Simulation summary

GFN1-xTB (tight binding) predicts that ordered Ge0.75Si0.25 [C2/m] (+3% uniaxial strain along [001]) (remark: without LO-TO splitting) has a maximum zone-center phonon frequency (no LO-TO splitting) of 408 cm-1.
PBEsol gives Fe2OS [P-6m2] (at 10 GPa) a total magnetic moment per atom of 0.69 Bohr magnetons per atom.
PET-OMat-S+D3(BJ) (machine-learned potential) predicts that Hf5S8Se2 [P-3m1] has a bulk modulus B_0 of 41 GPa.
LDA predicts that LiO2V [R3m] (remark: doubtful) has an atomic volume of 8.2 Å³/atom.